Simulation summary

With r²SCAN+D4, we obtain for tetragonal I$_{4}$SW [I4] a formation energy of -0.20 eV/atom.
With DFT-r2SCAN, we obtain for LiZr2MoIn2 [P4/mmm] a volume of 20.1 Å³/atom.